First-principles data

formula	symmetry	method	result
ScZrCSe	P6$_{3}$mc	DFT-r2SCAN	ħω_p (intraband, unscreened) 3.58 eV; minimum unscreened ħω_p over polarizations 1.16 eV; energy of the lowest-lying plasmon 1.07 eV; transparency bandwidth above the plasmon resonance 0.00 eV; opaque-surface solar absorptance α$_{sol}$ 59 %; luminous transmittance T$_{lum}$ for a 10 nm thin film 35 %
Fr$_{2}$(O$_{2}$)F$_{6}$	P1	DFT-r2SCAN	hole effective mass along [010] 0.77 m₀